{"compound": "Rh Σ5(210) GB with S inserted into cavity 1", "method": "DFT (r2SCAN)", "segregation energy per defect [eV]": -1.95, "interfacial energy of the grain boundary [J m-2]": -0.46, "excess free volume [Å]": 0.841, "resistance-area product [fΩ m²]": 0.542}
{"compound": "oxygen on a monolayer of Sc on Sc on Zr(0001)", "method": "BEEF-vdW (Quantum ESPRESSO, free layers: 3, k points: 12, layers: 6)", "adsorption energy E_ads of O at 1/4 monolayer [eV]": -6.20}
{"compound": "B impurity occupying Si site 1 in atomic plane 1 of an amorphous Ti₀.₅₀(Si,Ge)0.50 contact to Si₀.₅Ge₀.₅ (sample 18, neighbouring atoms: 1 Ti, 1 Ge and 3 Si)", "method": "HSE06 + SOC", "dopant segregation energy referenced to the bulk [eV]": -0.86, "electron Schottky barrier shift ΔφBn [eV]": 0.186}
{"compound": "Ga substituting for Ge in the amorphous layer at the Ti₀.₅₀(Si,Ge)0.50/Si₀.₅Ge₀.₅ interface (site 3, coordinated by 5 Ti, 1 Ge and 1 Si, sample 13)", "method": "DFT (r2SCAN)", "ΔV (doped − undoped) [Å3]": 0.688, "E_res after dopant removal [eV]": -0.00012, "magnitude of the volume change remaining once the dopant is removed [Å3]": 0.019}